DFT results

Within PET-MAD scaled to r²SCAN, in a cluster expansion on structures that the potential relaxed and DFT didn't, Hf4N4Ta in I4/m (pair: Hf Ta) is found to have an order–disorder Tc (MLIP cluster expansion, rescaled to DFT) of 2510 K, an antisite fraction at 1000 K (MLIP cluster expansion scaled to DFT) of 2.6 % and an ordering energy from an MLIP-based cluster expansion, scaled to DFT of 61 meV per atom.
Within PET-OMat scaled to r²SCAN, in a cluster expansion on structures that the potential relaxed and DFT didn't, AuCdTb in P-62m (pair: Au Cd) is found to have an order–disorder Tc (MLIP cluster expansion, rescaled to DFT) of 2140 K, an antisite fraction at 1000 K (MLIP cluster expansion scaled to DFT) of 8.2 % and an ordering energy from an MLIP-based cluster expansion, scaled to DFT of 106 meV per atom.